Simulation summary

Within rev-vdW-DF2, atomic H adsorbed on Mo/Si-terminated tetragonal MoSi2(110) is found to have a q_Bader(ads) of -0.34 e, a ΔΦ (after minus before adsorption) at one adsorbate per 1.25 nm² of 0.17 eV and an ω_max of the adsorbate (harmonic) of 1668 1/cm. Within LDA, GdScO₃ perovskite ((001) film at +3% biaxial strain, space group Cc, pseudocubic axes a ≤ b) (remark: the same calculation in r2SCAN+rVV10 missed its lab check; r2SCAN+rVV10 missed a lab check of how strain shifts anatase's soft mode) is found to have a wavenumber of the soft transverse optical phonon polarised along a of 286 1/cm, a frequency of the soft mode polarized along b of 286 1/cm, a frequency of the c-polarised soft phonon of 195 1/cm, a soft-mode share of the a-axis lattice permittivity of 0.22, a proportion of the ionic dielectric response along b arising from the soft phonon of 0.25 and a fractional soft-mode contribution to ε_ion along c of 0.17. Within PBEsol ΔSCF on HSE06 geometries, a Si atom (bonded to 4 Si at 2.34 to 2.35 Å; 2.6 Å from the defect's centre; 6.5 Å into the Si from the interface) at interstitial H (charge -1; 8.2 Å into the Si from the interface) in a stack of Si(110)–SiO₂ interface (remark: atoms' shifts narrowly missed their lab check; one small model of the interface; the frozen core made Si's shifts 12% too large in test molecules) is found to have a ΔEB(Si 2p) referenced to the mean EB inside the Si without the defect of -0.43 eV, a Si 2p core-level shift in the initial-state approximation, relative to the average for atoms inside the silicon in the absence of the defect of -0.41 eV and a final-state shift ΔEFS(Si 2p) from the mean line inside defect-free Si of -0.02 eV. the loss of H⁺ from [CoF(H₂O)₅]²⁺ to form [CoF(OH)(H₂O)₄]⁺ in aqueous solution was studied in ωB97M-V/SMD//B3LYP-D4 with 12 explicit outer waters plus a DLPNO-CCSD(T) correction found without them (remark: the same calculation in ωB97M-V/SMD missed its lab check; the method's mean absolute error on like measurements is 1.9 log units), where its acidity constant pK_a at 25 °C equals 1.9. Within ωB97M-V//ωB97X-D3(BJ), gaseous CoEt(CO)2 (name: dicarbonyl(ethyl)cobalt) (remark: not checked against measurements) is found to have an IE_ad of 6.61 eV. Within r2SCAN+rVV10, Hf₀.₅Zr₀.₅O₂:C (6.25 cat%) in the monoclinic P21/c phase (stress-free, one quasi-random Hf15Zr15C2O64 cell) is found to have a lattice angle β of 99.4 deg and a volume/cation of 34.76 Å3. A surface Ga atom (bonded to 4 O, and to Cl of the adsorbate; 2.1 Å below the adsorbate-free surface's top heavy atom) beside intact adsorbed ZrCl4 on clean a-InGaZnO₄ slab (coverage 0.86 per nm²) was studied in r2SCAN+rVV10 (remark: one small patch, and a learned potential made the glass), where its length of the shortest gallium–oxygen bond equals 1.81 Å, its longest Ga-O bond distance equals 1.94 Å and its Ga(surface)-Cl(adsorbate) bond distance equals 2.59 Å. BCl₃ adsorbed on hydroxylated monoclinic HfO₂(1̄11), with 2.3 terminal OH, 2.3 bridging OH and 2.3 H₂O per nm² (coverage 0.76 per nm², intact) was studied in ωB97M-V//r2SCAN+rVV10 (remark: not checked against measurements; partly dissociated, with a bond stretched by over 18%; a bond of the surface opens), where its Ead (negative values indicate attraction to the surface) equals -2.18 eV. An O atom (bonded to 2 Hf at 2.00 to 2.03 Å and 1 Ti at 2.00 Å; 2.8 Å from the defect's centre; 2.0 Å into the amorphous HfO2 from the electrode's outer plane) at an O vacancy (1.8 Å into the amorphous HfO2 from the electrode's outer plane) in a stack of non-crystalline HfO₂ confined between the (001) faces of two Ti₃AlC electrodes was studied in r2SCAN ΔSCF (remark: atoms' shifts narrowly missed their lab check; one small model of the interface; the stack's own moments are left out), where its O 1s CLS vs. the same atom with the defect absent equals -0.02 eV. the transition state of the gas-phase protolysis MoO2Cl2 + (CH3)2NNH2 → MoO2(CH3N(CH3)NH)Cl + HCl (singlet path) was studied in ωB97X-D3(BJ), where its H-Cl distance (forming bond) equals 1.61 Å and its Mayer bond order between the bond-forming H and Cl atoms equals 0.52. The reaction AsH3(g) → AsH2* + H* (dissociative adsorption; AsH2 goes to the Ge atom and H to the Sn atom) at neighbouring atoms of two dimers in one row (bare Ge and bare Sn) on clean Ge(001) 2×1 (2.56 nm² cell) was studied in RPBE//r2SCAN+rVV10 (remark: not checked against measurements; the adsorbed state is at another site), where its pre-reaction adsorption energy, negative when bound equals -0.22 eV. Within PBEsol + Boltzmann transport, L11 CuPt [R3̄m, No. 166] (remark: the same calculation in r2SCAN missed its lab check) is found to have an a-axis phonon-limited resistivity at 673 K of 6.57 μΩ cm, a phonon-limited electrical resistivity along c at 673 K of 10.4 μΩ cm and an orientationally averaged phonon-limited resistivity at 673 K of 7.48 μΩ cm.